First-principles data

- ZrCu3S4 (P-43m), on the lattice of TiCu3S4: HSE06 hybrid DFT (remark: doubtful: the average over energy may be far from the value at the Fermi level itself, and can even change the other way) density of states within about 0.2 eV of the Fermi level 0.925 states/eV per atom
- Au3FrS2 (P-3m1, No. 164): TM formation energy -0.40 eV/atom
- Al5P2As2Sb (Imm2): HSE06 hybrid DFT computed smallest direct gap 1.686 eV
- Al2Pt3Ca (P6/mmm, No. 191): optB86b-vdW (remark: doubtful) density of states within about 0.4 eV of the Fermi level 0.268 states/eV per atom
- VTlK2Se4 (I-42m, No. 121), P = 1 GPa: r2SCAN meta-GGA volume 29.2 Å³/atom
- Pd3TeS3Se2 (Cm, No. 8): r2SCAN+D3(BJ) formation energy -0.32 eV/atom
- GeTe (P3m1): rev-vdW-DF2 density of states within about 0.2 eV of the Fermi level 0.145 states/eV per atom
- GaIn3 (Pm-3m, No. 221): DFT (PBEsol) (remark: doubtful: the cell is unstable against strain in DFT) elastic constant C11 36.50 GPa, elastic constant C12 54.95 GPa, elastic constant C44 6.99 GPa
- TaCsO3 (Pm-3m, No. 221): HSE06 hybrid DFT density 8.727 g/cm³, mean distance to the nearest neighbour 2.219 Å, lattice constant a 4.099 Å, mean distance from the Cs site to its 12 nearest neighbours 2.898 Å
- AlInLi2SeS3 (P1, No. 1), +1.6% (001) biaxial strain, out-of-plane dimension fixed: BEEF-vdW energy relative to the unstrained cell 2.674 meV/atom, mean in-plane stress, positive in tension 1.230 GPa
- Pt2Nb3Ti3 (Pmm2, No. 25): DFT-LDA formation energy -0.59 eV/atom
- ZrNi4Cu (F-43m): MACE-MPA-0 (machine-learned potential) (remark: without LO-TO splitting) highest zone-center phonon 341 cm-1